Within HSE06 (partly with r²SCAN force constants) + T-matrix and Boltzmann transport, a S_N center in beta-silicon nitride (N 2c site on the threefold axis, -1 charge state, free-carrier scattering neglected, directionally averaged) (remark: the same calculation in r2SCAN missed its lab check on dopants that give free carriers; the defect's scattering is probably a little low; this method makes the pure crystal's conductivity far too high; a defect's relative effect may be much too large) is found to have a defect density required to reduce the lattice thermal conductivity by 10% at 300 K of 6.3e+18 per cm³ and a defect density required to reduce the lattice thermal conductivity by 50% at 300 K of 9.9e+19 per cm³.

Interstitial C in bixbyite In2O3 (Ia-3) (charge +4, no free-carrier scattering) was studied in PBEsol (partly with r²SCAN force constants) + T-matrix and Boltzmann transport (remark: the same calculation in r2SCAN missed its lab check on dopants that give free carriers; the defect's scattering is probably a little low), where its defect density required to reduce the lattice thermal conductivity by 10% at 300 K equals 1.3e+19 per cm³ and its defect density required to reduce the lattice thermal conductivity by 50% at 300 K equals 2.3e+20 per cm³.

Fe on Zr's site in monoclinic ZrO2 (P21/c) (charge -1, 5 unpaired electrons, no free-carrier scattering, averaged over directions) was studied in HSE06 (partly with r²SCAN force constants) + T-matrix and Boltzmann transport (remark: the same calculation in r2SCAN missed its lab check on dopants that give free carriers; the defect's scattering is probably a little low; leaves out scattering by the defect's spin or reorientation; the host's anharmonic force constants fit less well than usual), where its defect density required to reduce the lattice thermal conductivity by 10% at 300 K equals 6.6e+19 per cm³.

The O vacancy in indium gallium zinc oxide (R3m, #160) (ordered model, neutral defect, O site with 3 Ga and 1 Zn nearest neighbors, orientational average) was studied in r²SCAN + T-matrix and Boltzmann transport (remark: this method missed its lab check; the real, disordered material conducts heat much less well; a lower structure may have been missed; this charge state may not be the stable one), where its defect density required to reduce the lattice thermal conductivity by 10% at 300 K equals 6.6e+19 per cm³.

Within HSE06 (partly with r²SCAN force constants) + T-matrix and Boltzmann transport, an As_N center in wurtzite indium(III) nitride (P6_3mc, #186) (direction-averaged value for charge-neutral defects) (remark: the same calculation in r2SCAN missed its lab check) is found to have a defect density required to reduce the lattice thermal conductivity by 10% at 300 K of 5e+18 per cm³ and a defect density required to reduce the lattice thermal conductivity by 50% at 300 K of 8.7e+19 per cm³.

Within PBEsol (partly with r²SCAN force constants) + T-matrix and Boltzmann transport, a Zn_i center in beta-gallium(III) oxide (direction-averaged, defect charge +2, carrier-phonon scattering not included) (remark: the same calculation in r2SCAN missed its lab check on dopants that give free carriers; the defect's scattering is probably a little low) is found to have a defect density required to reduce the lattice thermal conductivity by 10% at 300 K of 2.3e+19 per cm³ and a defect density required to reduce the lattice thermal conductivity by 50% at 300 K of 3.9e+20 per cm³.

A Mn_In center in zincblende indium(III) arsenide (-1 charge state with 5 unpaired e⁻, excluding scattering by free carriers) was studied in r²SCAN + T-matrix and Boltzmann transport (remark: this method missed its lab check on dopants that give free carriers; the defect's scattering is probably a little low; leaves out scattering by the defect's spin or reorientation; the change in the bonds probably reaches beyond the atoms calculated; the host's gap nearly or wholly closes in this functional), where its defect density required to reduce the lattice thermal conductivity by 10% at 300 K equals 2.8e+19 per cm³ and its defect density required to reduce the lattice thermal conductivity by 50% at 300 K equals 4.6e+20 per cm³.

Within r²SCAN + T-matrix and Boltzmann transport, interstitial Na in MgO (Fm-3m) (charge +1, no free-carrier scattering) (remark: this method missed its lab check on dopants that give free carriers; the defect's scattering is probably a little low; may not be converged in the phonon mesh) is found to have a defect density required to reduce the lattice thermal conductivity by 10% at 300 K of 1.3e+19 per cm³ and a defect density required to reduce the lattice thermal conductivity by 50% at 300 K of 2.2e+20 per cm³.

A Na_Ga center in zincblende gallium antimonide (F-43m, #216) (relaxed off-site Na, interstitial–vacancy-like configuration, defect charge -2, excluding scattering by free electrons and holes) was studied in PBEsol (partly with r²SCAN force constants) + T-matrix and Boltzmann transport (remark: the same calculation in r2SCAN missed its lab check on dopants that give free carriers; the defect's scattering is probably a little low; from a small supercell, whose images affect the defect strongly; the host's gap nearly or wholly closes in this functional), where its defect density required to reduce the lattice thermal conductivity by 10% at 300 K equals 1.5e+18 per cm³ and its defect density required to reduce the lattice thermal conductivity by 50% at 300 K equals 2.9e+19 per cm³.

Co on Al's site in wurtzite AlN (P63mc) (charge +2, no free-carrier scattering, averaged over directions) was studied in PBEsol (partly with r²SCAN force constants) + T-matrix and Boltzmann transport (remark: the same calculation in r2SCAN missed its lab check on dopants that give free carriers; the defect's scattering is probably a little low; from a small supercell, whose images affect the defect strongly), where its defect density required to reduce the lattice thermal conductivity by 10% at 300 K equals 7.3e+18 per cm³ and its defect density required to reduce the lattice thermal conductivity by 50% at 300 K equals 1e+20 per cm³.

Within HSE06 (partly with r²SCAN force constants) + T-matrix and Boltzmann transport, P on O's site in monoclinic HfO2 (P21/c) (threefold O site, charge -1, P relaxed off the site, no free-carrier scattering, averaged over directions) (remark: the same calculation in r2SCAN missed its lab check on dopants that give free carriers; the defect's scattering is probably a little low; the host's anharmonic force constants fit less well than usual) is found to have a defect density required to reduce the lattice thermal conductivity by 10% at 300 K of 3.1e+19 per cm³ and a defect density required to reduce the lattice thermal conductivity by 50% at 300 K of 5e+20 per cm³.

Within HSE06 (partly with r²SCAN force constants) + T-matrix and Boltzmann transport, Ag on Ge's site in zinc-blende GeSi (F-43m) (ordered model, charge -1, no free-carrier scattering) (remark: the same calculation in r2SCAN missed its lab check on dopants that give free carriers; rough, as its electronic state depends on the k-points; the real, disordered material conducts heat much less well; the force constants are rough) is found to have a defect density required to reduce the lattice thermal conductivity by 10% at 300 K of 5.5e+17 per cm³ and a defect density required to reduce the lattice thermal conductivity by 50% at 300 K of 1.5e+19 per cm³.

Within PBEsol (partly with r²SCAN force constants) + T-matrix and Boltzmann transport, a Mg_i center in diamond (carbon) (defect charge -2, carrier-phonon scattering not included) (remark: the same calculation in r2SCAN missed its lab check on dopants that give free carriers; from a small supercell, whose images affect the defect strongly) is found to have a defect density required to reduce the lattice thermal conductivity by 10% at 300 K of 9.6e+17 per cm³ and a defect density required to reduce the lattice thermal conductivity by 50% at 300 K of 1.2e+19 per cm³.

W on B's site in zinc-blende BP (F-43m) (neutral, 1 unpaired electron) was studied in HSE06 (partly with r²SCAN force constants) + T-matrix and Boltzmann transport (remark: the same calculation in r2SCAN missed its lab check; leaves out scattering by the defect's spin or reorientation; rough, as its electronic state depends on the k-points; the force constants are rough), where its defect density required to reduce the lattice thermal conductivity by 10% at 300 K equals 8.7e+17 per cm³ and its defect density required to reduce the lattice thermal conductivity by 50% at 300 K equals 1.6e+19 per cm³.

Within HSE06 (partly with r²SCAN force constants) + T-matrix and Boltzmann transport, a F_i center in B3 aluminium phosphide (defect charge -1, carrier-phonon scattering not included) (remark: the same calculation in r2SCAN missed its lab check on dopants that give free carriers; the defect's scattering is probably a little low; rough, as an atom is too loosely held to be harmonic) is found to have a defect density required to reduce the lattice thermal conductivity by 10% at 300 K of 4e+18 per cm³ and a defect density required to reduce the lattice thermal conductivity by 50% at 300 K of 6.1e+19 per cm³.

Ti on Ga's site in zinc-blende GaAs (F-43m) (charge -1, 2 unpaired electrons, no free-carrier scattering) was studied in r²SCAN + T-matrix and Boltzmann transport (remark: this method missed its lab check on dopants that give free carriers; the defect's scattering is probably a little low; leaves out scattering by the defect's spin or reorientation), where its defect density required to reduce the lattice thermal conductivity by 10% at 300 K equals 1.9e+19 per cm³ and its defect density required to reduce the lattice thermal conductivity by 50% at 300 K equals 3e+20 per cm³.